{"formula": "NiAs-type BeSe", "xc": "GGA-PBEsol", "lattice constant a [Å]": 3.489, "lattice constant c [Å]": 5.510, "density [g/cm³]": 5.030, "mean distance to the nearest neighbour [Å]": 2.440, "measured": "BeSe (sphalerite, F-43m): density 4.315 g/cm³"}
{"formula": "demicheleite-(Br) (BiSBr)", "xc": "DFT-LDA", "electron effective mass [electron masses]": 0.36}
{"formula": "AuTaBr6", "sg": "R-3", "case": "under 4 GPa pressure", "xc": "PET-OMAD-S+D3(BJ) (machine-learned potential)", "volume [Å³ per atom]": 23.7}
{"formula": "In4AlPSb4", "sg": "Imm2", "xc": "PET-OMAD-S (machine-learned potential)", "remark": "without LO-TO splitting", "highest zone-center phonon [cm⁻¹]": 329}
{"formula": "C7H6FN3O4S2", "sg": "P1", "xc": "rVV10", "bulk modulus [GPa]": 15}
{"formula": "Ta2CoZn", "sg": "P4/mmm", "xc": "HSE", "bulk modulus [GPa]": 186}
{"formula": "CdSr2RhO5", "sg": "Immm", "case": "(001) in-plane biaxial strain of -2.25%, no out-of-plane cell relaxation", "xc": "r²SCAN", "density of states within about 0.2 eV of the Fermi level [states/eV per atom]": 0.207, "energy relative to the unstrained cell [meV/atom]": 14.67, "mean in-plane stress, positive in tension [GPa]": -7.548}
{"formula": "ScIr2Cd", "sg": "Fm-3m", "xc": "PET-MAD-S 1.6 (machine-learned potential)", "shear modulus (Hill average) [GPa]": 80.01, "Young's modulus (Hill average) [GPa]": 208.0, "elastic constant C11 [GPa]": 241.7, "elastic constant C12 [GPa]": 139.1, "elastic constant C44 [GPa]": 107.8, "Poisson's ratio (Hill average)": 0.300}
{"formula": "Ag2YAsO4", "sg": "P2/m", "case": "on the lattice of Na2YAsO4", "xc": "SCAN+rVV10", "density of states within about 0.2 eV of the Fermi level [states/eV per atom]": 0.030}
{"formula": "Sc3RhRu2Ge3", "sg": "Amm2", "xc": "r²SCAN", "density [g/cm³]": 7.451, "mean distance to the nearest neighbour [Å]": 2.597, "lattice constant a [Å]": 3.603, "lattice constant b [Å]": 11.91, "lattice constant c [Å]": 6.833, "mean distance from the Ru site to its 12 nearest neighbours [Å]": 2.845}
{"formula": "Cr4AlGa", "sg": "P4/nmm", "xc": "DFT-LDA", "density of states within about 0.4 eV of the Fermi level [states/eV per atom]": 0.795}
{"formula": "AgHgSI", "sg": "Pmma", "case": "(001) biaxial strain, ε = +2.4%", "xc": "r²SCAN", "calculated band gap [eV]": 1.69}
{"formula": "Rh3Zn", "sg": "Imm2", "xc": "MACE-MPA-0 (machine-learned potential)", "volume [Å³ per atom]": 14.0}
{"formula": "HfNiAl", "sg": "P-62m", "case": "-3.6% uniaxial strain along [1-100], other dimensions held", "xc": "r²SCAN", "density of states within about 0.2 eV of the Fermi level [states/eV per atom]": 0.376, "uniaxial stress, positive in tension [GPa]": -9.988}
{"formula": "C18H12N2O2", "sg": "C2", "xc": "rVV10", "remark": "doubtful: the cell isn't fully relaxed", "calculated band gap [eV]": 2.67}
{"formula": "NiZrO3", "sg": "R-3", "xc": "WC", "magnetic moment [μB per atom]": 0.40}
{"formula": "TiFe6Ge4Si2", "sg": "P6/mmm", "xc": "r²SCAN", "remark": "doubtful: this method may have relaxed the cell to another structure than the given one", "volume [Å³ per atom]": 13.1}
{"formula": "Ni3AuCu2Sb2", "sg": "Amm2", "xc": "GGA-PBEsol", "formation energy [eV per atom]": -0.01}
{"formula": "TaNbB3", "sg": "Amm2", "case": "uniaxial [010] strain of +1%", "xc": "r²SCAN", "volume [Å³ per atom]": 10.1}
{"formula": "La2NdAg", "sg": "I4/mmm", "xc": "GGA-PBEsol", "density of states within about 0.2 eV of the Fermi level [states/eV per atom]": 2.345, "spin polarisation near the Fermi level [%]": 40.10, "largest spin moment on one atom [μB]": 3.420}
{"formula": "GaCoF6", "sg": "R-3", "case": "uniaxial [0001] strain of -1.5%", "xc": "CHGNet 0.3.0 (machine-learned potential)", "volume [Å³ per atom]": 12.4}
{"formula": "V6GaFe", "sg": "Pm-3", "xc": "GGA-PBEsol", "calculated band gap [eV]": 0.00}
{"formula": "HgCoC4N4Se4", "sg": "I-4", "case": "-1.6% biaxial strain in the (001) plane", "xc": "PBEsol+SOC", "magnetic moment [μB per atom]": 0.21}
{"formula": "NaMg2InSe4", "sg": "C2", "xc": "r2SCANh", "remark": "doubtful: it includes the strain energy of another functional's geometry", "energy relative to the I-42m order [meV/atom]": 12.72}